When intermetallic Ti₂Rh (I4/mmm, no. 139) (biaxially strained by -2.4% in the (001) plane) is calculated with HSE06, the lowest optical phonon at the zone centre (negative if imaginary) is 182.3 cm⁻¹.
When BaPtO3 (C2/m) is calculated with PBEsol, the mean electronic relative permittivity is 5.164 and the long-wavelength refractive index (mean over directions) is 2.272.
We ran PBEsol on Bi₆WO₁₂ (bismuth tungsten oxide) (R3̄, no. 148) (+3% [11̄00]/[112̄0] shear strain) and found that its lowest optical phonon at the zone centre (negative if imaginary) is 65.97 cm⁻¹, its mean electronic relative permittivity is 7.167 and its long-wavelength refractive index (mean over directions) is 2.677.
We ran PBEsol on CsBe₄P₃ (cesium beryllium phosphide) (P4/mmm, no. 123) and found that its volume is 16.5 Å³ per atom.